{"formula": "NiCp(NO) adsorbed on Ni/Si-terminated NiSi(111) precovered with 2.6 Si per nm²", "case": "slab area 1.16 × 10⁻¹⁴ cm² per cell", "xc": "rev-vdW-DF2", "remark": "an adsorbed state may be short-lived", "minimum adsorbate–surface Ni–Si distance [Å]": 2.37, "shortest bond between an Ni atom of the adsorbate and an Ni atom of the surface [Å]": 2.60, "minimum adsorbate–surface N–Si distance [Å]": 1.81, "minimum adsorbate–surface O–Si distance [Å]": 1.78, "maximum Ni-C bond length within the adsorbate [Å]": 2.16, "longest C-C bond length in the adsorbate [Å]": 1.45}
{"formula": "NiCl adsorbed on the Si-terminated NiSi₂(111) surface precovered with 15.6 Si atoms/nm²", "case": "slab area 1.15 × 10⁻¹⁴ cm² per cell", "xc": "rev-vdW-DF2", "remark": "an adsorbed state may be short-lived", "minimum adsorbate–surface Ni–Si distance [Å]": 2.11, "minimum adsorbate–surface Cl–Si distance [Å]": 2.30, "d(Ni–Cl) in the adsorbate [Å]": 2.31}
{"formula": "Ni(CH2CHCH2)Cp adsorbed on Ni-terminated δ-Ni2Si(100) (axes b < a < c) precovered with 2.9 N(CH3)2 per nm²", "case": "1.05 nm² cell", "xc": "rev-vdW-DF2", "minimum adsorbate–surface Ni–Si distance [Å]": 2.29, "shortest bond between an Ni atom of the adsorbate and an Ni atom of the surface [Å]": 2.58, "minimum adsorbate–surface C–Ni distance [Å]": 2.06, "longest C-C bond length in the adsorbate [Å]": 1.48, "maximum Ni-C bond length within the adsorbate [Å]": 2.03}